Simulation summary

compound, space group, case, method, result
ordered Mg0.25Zn0.75O, #115, "uniaxial strain ∥ [110]: +4.5%, transverse dimensions constant", PBEsol, mean nearest-neighbor separation 2.000 Å; shortest O–X distance (X in the first shell) 2.000 Å; distance from oxygen to the furthest atom in its first coordination sphere 2.005 Å
Nb2ZrN3, #71, same cell size and shape as TaNb2N3, PBE, mean nearest-neighbor separation 2.187 Å; average Zr-site bond length (6 nearest neighbors) 2.205 Å
PtNiGeSi, Pmn21, "+2.25% biaxial strain in the (100) plane, other dimensions held", PBEsol, mean nearest-neighbor separation 2.396 Å; shortest Ni–X distance (X in the first shell) 2.440 Å; distance from nickel to the furthest atom in its first coordination sphere 2.982 Å
NdNaS2, #166, "(0001) plane strained biaxially by +1%, remaining dimensions unchanged", PBE, mean nearest-neighbor separation 2.884 Å; shortest Nd–X distance (X in the first shell) 2.841 Å; distance from neodymium to the furthest atom in its first coordination sphere 2.841 Å